Task: estimate the r2SCAN+SOC result for the (110) surface of Pt8Pd (I4/mmm) (11.7 Å film).
Answer: density of states within about 0.2 eV of the Fermi energy 1.627 states/eV per atom

Task: estimate the HSE06 result for hexagonal CoPt2 (P-62m) (remark: doubtful: the run may have ended in a false, metastable or unconverged electronic or spin state).
Answer: density of states within about 0.2 eV of the Fermi energy 0.333 states/eV per atom, spin polarisation in the vicinity of the Fermi level -42.15 % and maximum local spin moment 2.482 μ_B

Task: estimate the r2SCAN result for the (100) surface of Pd8SbTe2 (C2/m) (21.4 Å film).
Answer: density of states within about 0.2 eV of the Fermi energy 0.415 states/eV per atom

Task: estimate the r2SCAN result for orthorhombic Ti5Te (Cmmm).
Answer: density of states within about 0.2 eV of the Fermi energy 1.155 states/eV per atom

Q: What does HSE06 give for the (100) face of tetragonal ScRhPtSn (I-4m2) (8.4 Å film)?
A: The density of states within about 0.2 eV of the Fermi energy is 0.508 states/eV per atom.

Q: What does PBEsol give for the (001) face of orthorhombic CaRhBi (Pnma) (15.9 Å film) (remark: doubtful: this method may have relaxed the cell to another structure than the given one)?
A: The density of states within about 0.2 eV of the Fermi energy is 0.643 states/eV per atom.

Q: What does PBEsol give for the (100) face of tetragonal Y5P4S (I4/m) (8.8 Å film)?
A: The density of states within about 0.2 eV of the Fermi energy is 0.241 states/eV per atom.

Q: What does PBEsol give for Sc2Cr2CSi2 (C2/m)?
A: The density of states within about 0.2 eV of the Fermi energy is 0.382 states/eV per atom.

Q: What does HSEsol+SOC give for tetragonal RuPt2Ni2Al5 (P4mm)?
A: The density of states within about 0.2 eV of the Fermi energy is 0.265 states/eV per atom.

Q: What does r2SCAN give for cubic SmCu2In (Fm-3m) (remark: not the ground state)?
A: The density of states within about 0.2 eV of the Fermi energy is 2.134 states/eV per atom, the average Fermi velocity is 1.409 10⁵ m/s and the spin polarisation in the vicinity of the Fermi level is 71.99 %.

Q: What does r2SCAN give for the (101) face of tetragonal Nb4WSi3 (I4/mcm) (9.0 Å film)?
A: The density of states within about 0.2 eV of the Fermi energy is 0.487 states/eV per atom.

Task: estimate the PBEsol result for the (010) face of orthorhombic NbW3Mo8 (Cmmm) (4.7 Å film).
Answer: density of states within about 0.2 eV of the Fermi energy 1.816 states/eV per atom